Simulation summary

[AM05] Mn2FePt2CoAl2 (P-4m2): electronic density of states near the Fermi level (within about 0.2 eV) = 0.406 states/eV per atom, spin polarization P close to the Fermi level = 85.98 %, highest spin magnetic moment among all atomic sites = 3.153 μB
[rMS-RPBEl] CaPtSb2 (No. 129), keeping the CaNiSb2 lattice: electronic density of states near the Fermi level (within about 0.2 eV) = 0.461 states/eV per atom
[DFT-r2SCAN] Sc2MnRu3 (P-3m1): electronic density of states near the Fermi level (within about 0.2 eV) = 0.867 states/eV per atom, spin polarization P close to the Fermi level = 38.71 %, highest spin magnetic moment among all atomic sites = 3.522 μB
[DFT-PBEsol] hafnium nitride (No. 194), [0001] axis strained uniaxially by -2.25%: electronic density of states near the Fermi level (within about 0.2 eV) = 0.234 states/eV per atom, strain energy = 10.34 meV atom⁻¹, σ_uniaxial (tensile > 0) = -12.64 GPa
[AM05] Sc4Ru3Pd (Cmmm): electronic density of states near the Fermi level (within about 0.2 eV) = 0.550 states/eV per atom
[DFT-PBEsol] YCuGa (No. 12), keeping the YAgGa lattice: electronic density of states near the Fermi level (within about 0.2 eV) = 0.554 states/eV per atom, GH = 36.48 GPa, VRH Young's modulus = 89.35 GPa, ν_VRH = 0.225, isotropic aggregate VP = 4.126 km/s, isotropic aggregate VS = 2.458 km/s
[DFT-PBEsol] Ca2Au4GaGe3 (No. 115), keeping the Ba2Au4GaGe3 lattice: electronic density of states near the Fermi level (within about 0.2 eV) = 0.460 states/eV per atom
[MS0] Pt2HfGe2 (I4/mmm): electronic density of states near the Fermi level (within about 0.2 eV) = 0.414 states/eV per atom